Relaxed structures from a DFT study of the aqueous cleavage of the Si-N bond of Si(OPO(OH)2)(OH)2-NHSiH3 (a cluster model of nitride in phosphoric acid) by OH⁻ with N(CH3)4⁺; 3 further explicit waters, its parts already together

They can include metastable forms and fragments. Learned potentials proposed many of the starting structures.

The reactants' complex (4 C, 27 H, 2 N, 10 O, 1 P and 2 Si atoms, singlet), relaxed in B3LYP-D4 in a continuum of water:
46
pbc="F F F"
O 1.288 -1.951 -1.95
P 0.361 -0.786 -2.046
O 1.251 0.527 -2.246
O -0.728 -0.835 -3.096
O -0.333 -0.573 -0.618
Si -1.525 0.216 0.21
O -1.314 1.825 0.069
O -2.971 -0.276 -0.38
N -1.466 -0.178 1.861
Si -2.296 -1.444 2.702
O -2.985 -2.055 -2.337
C 2.085 1.072 1.431
N 2.871 -0.166 1.745
C 3.761 -0.495 0.584
C 3.707 0.07 2.966
C 1.935 -1.312 1.994
O -0.352 2.672 -2.316
O -2.139 1.404 -3.807
O -4.277 1.551 -2.022
H 0.731 1.375 -2.316
H -3.002 -1.01 -1.062
H -0.978 2.207 -0.78
H -2.129 -1.71 -2.708
H -0.777 0.335 2.414
H -2.452 -2.626 1.819
H -1.496 -1.813 3.895
H -3.653 -1.042 3.159
H -2.8 -2.968 -2.07
H 2.786 1.902 1.292
H 1.409 1.277 2.27
H 1.516 0.897 0.514
H 4.432 0.354 0.408
H 4.338 -1.393 0.832
H 3.132 -0.676 -0.295
H 4.393 0.9 2.764
H 4.268 -0.846 3.187
H 3.04 0.32 3.8
H 1.307 -1.065 2.857
H 2.533 -2.207 2.199
H 1.315 -1.454 1.104
H -0.109 3.576 -2.565
H -1.048 2.355 -2.963
H -2.944 1.43 -3.238
H -1.682 0.558 -3.573
H -3.901 0.921 -1.366
H -5.101 1.137 -2.322

The products' complex (4 C, 27 H, 2 N, 10 O, 1 P and 2 Si atoms, singlet), relaxed in B3LYP-D4 in a continuum of water:
46
pbc="F F F"
O -0.047 -0.262 2.467
P -0.038 -1.255 1.344
O 1.458 -1.488 0.885
O -0.73 -2.576 1.603
O -0.695 -0.604 0.034
Si -2.108 -0.135 -0.673
O -2.984 -1.454 -1.041
O -2.91 0.912 0.272
N 1.669 -3.004 -1.312
Si 1.165 -2.167 -2.771
O -3.246 -2.343 2.655
C 2.427 2.32 1.121
N 1.559 2.746 -0.025
C 0.144 2.887 0.45
C 1.625 1.711 -1.109
C 2.042 4.06 -0.558
O -2.699 0.375 2.877
O -1.928 -3.827 -0.43
O -1.761 0.731 -2.017
H 1.546 -2.077 0.047
H -3.289 -2.849 3.48
H -2.602 -2.361 -0.876
H -2.9 0.751 1.26
H 2.653 -3.286 -1.305
H 1.505 -2.907 -4.014
H -0.302 -1.992 -2.703
H 1.846 -0.853 -2.802
H -2.331 -2.491 2.306
H 2.364 3.082 1.907
H 3.458 2.226 0.761
H 2.061 1.357 1.493
H -0.179 1.928 0.866
H 0.114 3.666 1.221
H -0.484 3.167 -0.403
H 0.991 2.039 -1.941
H 1.26 0.763 -0.707
H 2.667 1.616 -1.435
H 1.392 4.357 -1.389
H 1.995 4.802 0.248
H 3.075 3.937 -0.905
H -1.719 0.251 2.86
H -3.031 -0.553 2.909
H -1.282 -4.157 -1.072
H -1.392 -3.454 0.321
H 1.116 -3.837 -1.094
H -1.477 0.248 -2.807

An intermediate (4 C, 27 H, 2 N, 10 O, 1 P and 2 Si atoms, singlet), relaxed in B3LYP-D4 in a continuum of water:
46
pbc="F F F"
O 1.329 -2.091 2.486
P 0.319 -1.906 1.356
O 0.514 -2.886 0.202
O -1.117 -1.844 1.862
O 0.591 -0.435 0.709
Si 1.634 0.829 0.734
O 2.431 1.226 2.128
O 1.777 1.705 -0.665
N 0.219 2.035 1.269
Si 0.679 3.609 2.014
O 3.867 -1.826 2.074
C -3.21 0.302 -3.026
N -2.261 -0.206 -1.985
C -0.851 0.056 -2.421
C -2.521 0.495 -0.685
C -2.458 -1.681 -1.803
O 3.091 -0.252 0.174
O 2.206 -1.954 -1.577
O -1.591 0.55 2.933
H 3.492 -0.86 0.887
H 4.249 -2.653 1.743
H 3.313 0.864 2.294
H 2.5 1.457 -1.258
H -0.41 1.515 1.925
H -0.454 4.538 1.799
H 0.888 3.382 3.455
H 1.89 4.124 1.348
H 2.893 -2.028 2.274
H -3.004 -0.217 -3.97
H -4.235 0.099 -2.693
H -3.054 1.381 -3.143
H -0.175 -0.319 -1.647
H -0.721 1.137 -2.547
H -0.678 -0.465 -3.37
H -2.358 1.569 -0.831
H -3.557 0.301 -0.387
H -1.826 0.102 0.063
H -1.746 -2.035 -1.049
H -2.274 -2.177 -2.764
H -3.488 -1.857 -1.472
H -0.363 2.198 0.44
H 2.825 -0.888 -0.575
H 1.552 -2.385 -0.939
H 2.851 -2.643 -1.799
H -1.324 0.505 3.863
H -1.435 -0.372 2.572

An intermediate (4 C, 27 H, 2 N, 10 O, 1 P and 2 Si atoms, singlet), relaxed in B3LYP-D4 in a continuum of water:
46
pbc="F F F"
O -1.601 2.479 1.086
P -0.153 2.065 1.153
O 0.598 2.843 -0.029
O 0.563 2.304 2.468
O -0.007 0.547 0.767
Si 0.533 -0.938 1.539
O 1.436 -0.18 2.728
O 1.314 -1.468 0.158
N 1.197 -2.652 2.363
Si 1.171 -2.732 4.161
O 3.922 0.384 1.641
C 0.042 0.616 -2.868
N -1.418 0.274 -2.879
C -1.669 -0.879 -1.953
C -2.213 1.461 -2.424
C -1.832 -0.102 -4.27
O -0.991 -1.493 1.877
O 3.034 1.878 -0.481
O -3.08 0.22 1.279
H 1.528 2.501 -0.189
H 1.209 0.789 2.8
H 3.097 0.141 2.123
H 1.25 -0.84 -0.575
H 2.155 -2.8 2.026
H 2.451 -2.19 4.656
H 1.048 -4.16 4.539
H 0.011 -1.981 4.672
H 0.653 -3.419 1.951
H 0.607 -0.265 -3.193
H 0.208 1.453 -3.556
H 0.324 0.9 -1.849
H -1.371 -0.579 -0.945
H -2.738 -1.121 -1.982
H -1.072 -1.733 -2.292
H -3.276 1.194 -2.444
H -1.904 1.718 -1.405
H -2.014 2.294 -3.107
H -2.9 -0.349 -4.26
H -1.642 0.751 -4.932
H -1.242 -0.971 -4.586
H 4.436 0.91 2.272
H -1.73 -0.876 1.653
H 2.983 1.257 -1.224
H 3.364 1.339 0.283
H -2.602 1.09 1.215
H -3.68 0.316 2.033
